Mg6HgSe3Te4 (R3m) by DFT-r2SCAN → electron effective mass m* 0.17 mₑ
Cd5OSe4 (I-4m2) by DFT-HSE06 → lattice parameter a 4.238 Å, unit-cell parameter c 28.66 Å, density ρ 5.769 g/cm^3, nearest-neighbor distance averaged over all atoms 2.534 Å
Ti2V3Mn (R-3m) by DFT-r2SCAN → volume 14.1 A^3/atom
BeAg2SnSe4 (I-42m) by PET-OMat-S (machine-learned potential) → modulus of rigidity (Hill average) 17.17 GPa, Young's modulus (Voigt–Reuss–Hill average) 46.26 GPa, single-crystal elastic constant C11 61.02 GPa, single-crystal elastic constant C12 43.85 GPa, single-crystal elastic constant C13 42.68 GPa, single-crystal elastic constant C33 74.20 GPa
LaRh2Si2C (I4/mmm), using the LaRh2Si2N cell parameters by MS0 → electronic density of states near the Fermi level (within about 0.2 eV) 0.400 states/eV per atom
strontium chromium carbide SrCr2C2 (I4/mmm), (001) in-plane biaxial strain of -0.5% by vdW-DF-cx → electronic density of states near the Fermi level (within about 0.2 eV) 0.890 states/eV per atom, spin polarisation near the Fermi level -3.42 %, maximum site-projected spin moment 0.345 Bohr magnetons, energy relative to the unstrained structure -0.075 meV atom⁻¹, mean in-plane stress σ∥ (positive = tensile) -0.874 GPa
Cu2In (Fd-3m) by DFT-r2SCAN → electron MFP at 300 K 19.25 nm
cesium palladium iodide CsPdI3 (C2/m) by DFT-r2SCAN → reciprocal of the direction-averaged inverse hole effective mass 1.627 mₑ
Mg-Pt-Sn compound MgPt2Sn (I4/mmm) by MACE-MPA-0 (machine-learned potential) (remark: doubtful: it relaxed to a cell whose proportions differ from the given one's by over 8%) → formation energy from the elements -0.63 eV/atom
In7As2Sb5 (R3m), -0.75% uniaxial strain along [11-20] by revPBE0 → calculated Eg^dir 0.369 eV, energy relative to the unstrained structure 0.469 meV atom⁻¹, applied uniaxial stress (σ > 0 for tension) -0.584 GPa
Cs6Br5Cl (P-62m) by DFT-PBEsol (remark: doubtful) → reciprocal of the direction-averaged inverse hole effective mass 1.807 mₑ
ordered LiAlSe0.5Te1.5 (C2) by DFT-PBEsol → B0 32 GPa
ordered AlP0.25As0.25Sb0.5 (I-4) by PET-MAD-S 1.6 (machine-learned potential) → volume 25.3 A^3/atom
K2ZnGeCl6 (R3), +1.5% biaxial strain in the (10-10) plane by DFT-r2SCAN → volume 32.2 A^3/atom
Hf3Pd2Zn (P4mm) by r²SCAN+D3(BJ) → volume 17.7 A^3/atom
Ga3AlN2P2 (P3m1), -0.75% uniaxial strain along [11-20] by DFT-r2SCAN → electronic density of states near the Fermi level (within about 0.2 eV) 0.060 states/eV per atom, energy relative to the unstrained structure 0.400 meV atom⁻¹, applied uniaxial stress (σ > 0 for tension) -1.122 GPa